Calculated properties

Task: estimate the scalar-relativistic LDA result for an isolated pair of neutral Al and Re atoms (lowest electronic state found, relative to the separate atoms) (remark: not checked against measurements; lacks spin-orbit coupling, which matters here).
Answer: E_int at R = 0.9 Å 174.4 eV, E_int at R = 1 Å 110.2 eV, E_int at R = 1.1 Å 69.80 eV, E_int at R = 1.2 Å 44.71 eV, E_int at R = 1.3 Å 28.70 eV and E_int at R = 1.4 Å 18.39 eV